Compound  Case  Method  Distance between C and Ge at the transition state, the shorter of two bonds the reaction forms [Å]  Distance between C and Ge at the transition state, the longer of two bonds the reaction forms [Å]  Lower bound on ν‡ (imaginary mode, absolute value) [cm^-1]
H/Si(110) surface, H-covered everywhere but the reaction site  reaction C2H2(g) → C2H2* (addition to dangling bonds; one C atom bonds to each site) at two top atoms that surface each other across a trough (bare Ge and bare Ge), 1.25 nm² cell  r2SCAN+rVV10  2.66  4.55  193